First-principles data

crystal; system; method; remark; result
clean (0001) surface of ruthenium; "reaction Ru(chd)(CO)3 → C9H7O3Ru* + H* (by C-H scission; Ru(chd)(CO)3 = tricarbonyl(1,3-cyclohexadiene)ruthenium) at a full inhibitor layer of ethanol (bound by EtOH → C2H5O* + ½ H2; 5.7 per nm²), less one molecule per cell,, in-plane cell area 1.57 nm², pressure of the gas 10 Pa"; transition-state theory on r2SCAN+rVV10; "not checked against measurements; an unconfirmed saddle; assumes that the H is carried off; the inhibitors move aside, over an unknown barrier; with estimated vibrations"; "log10 of the net rate per site in s⁻¹, ignoring competing reactions (150 °C) -2.4; log10 of the net rate per site in s⁻¹, ignoring competing reactions (250 °C) -2.7; log10 of the net rate per site in s⁻¹, ignoring competing reactions (350 °C) -2.8"
bare W(110); "reaction MoCp2H2 → MoH(C5H5)2* + H* (MoCp2H2 = bis(cyclopentadienyl)dihydridomolybdenum) at a full inhibitor layer of acetylacetone (enol) (bound by Hacac → C5H7O2* + ½ H2; 2.7 per nm²), less one molecule per cell,, 1.48 nm² cell, gas at 10 Pa"; transition-state theory on optB88-vdW//r2SCAN+rVV10; "not checked against measurements; an unconfirmed saddle; assumes that the H is carried off; with estimated vibrations"; "log10 of the net rate per site in s⁻¹, ignoring competing reactions (150 °C) 4.2; log10 of the net rate per site in s⁻¹, ignoring competing reactions (250 °C) 4.2; log10 of the net rate per site in s⁻¹, ignoring competing reactions (350 °C) 4.1"
SiOCH model surface of methylated a-SiO2 (2.8 Si-CH3/nm², 1.4 OH/nm²); reaction O-H* + B2H6 → O-BH2* + BH3* + H2 (with further changes of bonds), in-plane cell area 1.45 nm², pressure of the gas 10 Pa; transition-state theory on rev-vdW-DF2//r2SCAN+rVV10; "this method missed its lab check on sticking probabilities; one patch of a glass that a learned potential made; other bonds change too; the slab may have a lower form"; "log10 of the net rate per site in s⁻¹, ignoring competing reactions (150 °C) -8.0; log10 of the net rate per site in s⁻¹, ignoring competing reactions (250 °C) -6.2; log10 of the net rate per site in s⁻¹, ignoring competing reactions (350 °C) -5.0; log10 of the net rate per site in s⁻¹, ignoring competing reactions (450 °C) -4.1"
a-Si3N4 with 4.3 NH2/nm² and 4.3 NH/nm²; "reaction N-H* + RuCpEt(CO)2 → N-RuEt(CO)2* + CpH (RuCpEt(CO)2 = dicarbonyl(cyclopentadienyl)(ethyl)ruthenium) at a full inhibitor layer of acetylacetone (enol) (bound by Hacac + NH2* → C5H7O2* + NH3; 3.4 per nm²), in-plane cell area 1.16 nm², pressure of the gas 10 Pa"; transition-state theory on r2SCAN+rVV10; "not checked against measurements; from a constrained structure, not a true saddle; its edge-sharing tetrahedra may be unusually reactive; one patch of a glass that a learned potential made; the final products' energy is unknown; the slab has a lower form; with estimated vibrations"; "log10 of the net rate per site in s⁻¹, ignoring competing reactions (150 °C) -60.1; log10 of the net rate per site in s⁻¹, ignoring competing reactions (250 °C) -49.0; log10 of the net rate per site in s⁻¹, ignoring competing reactions (350 °C) -41.4"
clean (111) surface of copper; "reaction [C5H4N]* + MoO2Cl2 → Cl* + [C5H4N]MoO2Cl* at a full inhibitor layer of pyridine (bound by pyridine → C5H4N* + ½ H2; 4.7 per nm²), in-plane cell area 1.48 nm², pressure of the gas 10 Pa"; transition-state theory on rev-vdW-DF2//r2SCAN+rVV10; "not checked against measurements; from a constrained structure, not a true saddle; the adsorbed precursor is ionized, so this holds only at about one per cell; the product can fall back, so it assumes a further step that takes 1 s; with estimated vibrations"; "log10 of the net rate per site in s⁻¹, ignoring competing reactions (250 °C) -19.0; log10 of the net rate per site in s⁻¹, ignoring competing reactions (400 °C) -17.6; log10 of the net rate per site in s⁻¹, ignoring competing reactions (550 °C) -16.7"
TiN(100) (clean surface); "reaction Ru(dmbd)(CO)3 → Ru(CO)3* + dmbd* (Ru(dmbd)(CO)3 = tricarbonyl(2,3-dimethylbutadiene)ruthenium) at a full inhibitor layer of trimethoxy(propyl)silane (bound by Si(nPr)(OMe)3 → SiC5H13O2* + CH3O*; 1.7 per nm²), less one molecule per cell,, in-plane cell area 1.78 nm², pressure of the gas 10 Pa"; transition-state theory on rev-vdW-DF2//r2SCAN+rVV10; "not checked against measurements; a by-product's leaving isn't counted; an unconfirmed saddle; its electronic state is in doubt; with estimated vibrations"; "log10 of the net rate per site in s⁻¹, ignoring competing reactions (150 °C) -2.3; log10 of the net rate per site in s⁻¹, ignoring competing reactions (250 °C) -2.5; log10 of the net rate per site in s⁻¹, ignoring competing reactions (350 °C) -2.7"
amorphous HfO2 surface with an OH density of 6.7 nm⁻²; "reaction [C5H7O2]* + HfCp(NMe2)3 → NMe2* + [C5H7O2]Hf(C5H5)(NMe2)2* (HfCp(NMe2)3 = (cyclopentadienyl)tris(dimethylamido)hafnium) at a full inhibitor layer of acetylacetone (enol) (bound by Hacac + OH* → C5H7O2* + H2O; 3.3 per nm²), in-plane cell area 1.19 nm², pressure of the gas 10 Pa"; transition-state theory on HSE06-D3(BJ)//r2SCAN+rVV10; "not checked against measurements; a higher saddle may lie on the way; from a constrained structure, not a true saddle; one patch of a glass that a learned potential made; the product can fall back, so it assumes a further step that takes 1 s; with estimated vibrations"; "log10 of the net rate per site in s⁻¹, ignoring competing reactions (150 °C) -26.8; log10 of the net rate per site in s⁻¹, ignoring competing reactions (250 °C) -24.9; log10 of the net rate per site in s⁻¹, ignoring competing reactions (350 °C) -24.1"
clean (110) surface of molybdenum; reaction SiMe3Cl → SiMe3* + Cl* (SiMe3Cl = chlorotrimethylsilane), in-plane cell area 1.12 nm², pressure of the gas 10 Pa; transition-state theory on r2SCAN+rVV10; this method missed its lab check on sticking probabilities; "log10 of the net rate per site in s⁻¹, ignoring competing reactions (150 °C) 4.3; log10 of the net rate per site in s⁻¹, ignoring competing reactions (250 °C) 3.8; log10 of the net rate per site in s⁻¹, ignoring competing reactions (350 °C) 3.4; log10 of the net rate per site in s⁻¹, ignoring competing reactions (450 °C) 3.0"
amorphous Ta2O5 with 4.7 OH per nm²; "reaction [C4H12NSi]* + Ru(tmm)(CO)3 → [C4H12NSi]Ru(tmm)(CO)2* + CO (Ru(tmm)(CO)3 = tricarbonyl(trimethylenemethane)ruthenium) at a full inhibitor layer of bis(dimethylamino)dimethylsilane (bound by SiMe2(NMe2)2 + H* → SiC4H12N* + C2H7N; 3.1 per nm²), less one molecule per cell,, 1.27 nm² cell, gas at 10 Pa"; transition-state theory on r2SCAN+rVV10; "not checked against measurements; an unconfirmed saddle; one patch of a glass that a learned potential made; the slab has a lower form; with estimated vibrations"; "log10 of the net rate per site in s⁻¹, ignoring competing reactions (150 °C) -17.9; log10 of the net rate per site in s⁻¹, ignoring competing reactions (250 °C) -14.6; log10 of the net rate per site in s⁻¹, ignoring competing reactions (350 °C) -12.3"
amorphous MoO3 with 4.1 OH per nm² (a model of molybdenum's native oxide); "reaction Hf(NMe2)4 → Hf(NMe2)3* + NMe2* (Hf(NMe2)4 = tetrakis(dimethylamido)hafnium) at a full inhibitor layer of butanethiol (bound by BuSH + OH* → C4H9S* + H2O; 4.1 per nm²), less one molecule per cell,, 1.46 nm² cell, gas at 10 Pa"; transition-state theory on r2SCAN+rVV10; "not checked against measurements; from a constrained structure, not a true saddle; in the adsorbed product the ligand only bridges to the surface; one patch of a glass that a learned potential made; the product can fall back, so it assumes a further step that takes 1 s; with estimated vibrations"; "log10 of the net rate per site in s⁻¹, ignoring competing reactions (150 °C) -5.6; log10 of the net rate per site in s⁻¹, ignoring competing reactions (250 °C) -7.7; log10 of the net rate per site in s⁻¹, ignoring competing reactions (350 °C) -9.0"
disordered RuO2 layer on Ru(0001), with 3.8 OH per nm² (a model of ruthenium's native oxide); "reaction O-H* + Ru(EtCp)2 → O-Ru(EtCp)* + EtCpH (Ru(EtCp)2 = bis(ethylcyclopentadienyl)ruthenium) at a full inhibitor layer of (dimethylamino)trimethylsilane (bound by SiMe3(NMe2) + H* → SiC3H9* + C2H7N; 2.5 per nm²), 1.57 nm² cell, gas at 10 Pa"; transition-state theory on r2SCAN+rVV10; "not checked against measurements; a lower path may exist; a surface atom is drawn up, over an unknown barrier; an unconfirmed saddle; one patch of a glass that a learned potential made; with estimated vibrations"; "log10 of the net rate per site in s⁻¹, ignoring competing reactions (150 °C) -33.7; log10 of the net rate per site in s⁻¹, ignoring competing reactions (250 °C) -27.6; log10 of the net rate per site in s⁻¹, ignoring competing reactions (350 °C) -23.5"
amorphous Al2O3 surface with an OH density of 7.2 nm⁻²; "reaction Si(nBu)(OH)3 → C4H11O3Si* + H* (by O-H scission; Si(nBu)(OH)3 = butyltrihydroxysilane), in-plane cell area 1.11 nm², pressure of the gas 10 Pa"; transition-state theory on HSE06-D3(BJ)//r2SCAN+rVV10; "r2SCAN+rVV10 missed its lab check on sticking probabilities; crowded by its periodic images; one patch of a glass that a learned potential made; the product can fall back, so it assumes a further step that takes 1 s; the slab has a lower form"; "log10 of the net rate per site in s⁻¹, ignoring competing reactions (150 °C) -5.0; log10 of the net rate per site in s⁻¹, ignoring competing reactions (250 °C) -4.0; log10 of the net rate per site in s⁻¹, ignoring competing reactions (350 °C) -4.4; log10 of the net rate per site in s⁻¹, ignoring competing reactions (450 °C) -6.1"
amorphous TiO2 with 4.1 OH per nm²; "reaction O-H* + TiCl4 → O-TiCl3* + HCl at a full inhibitor layer of bis(dimethylamino)dimethylsilane (bound by SiMe2(NMe2)2 + H* → SiC4H12N* + C2H7N; 2.0 per nm²), 1.46 nm² cell, gas at 10 Pa"; transition-state theory on r2SCAN+rVV10; "not checked against measurements; from a constrained structure, not a true saddle; one patch of a glass that a learned potential made; the products lie above the transition state; with estimated vibrations"; "log10 of the net rate per site in s⁻¹, ignoring competing reactions (150 °C) -3.1; log10 of the net rate per site in s⁻¹, ignoring competing reactions (250 °C) -2.1; log10 of the net rate per site in s⁻¹, ignoring competing reactions (350 °C) -1.3"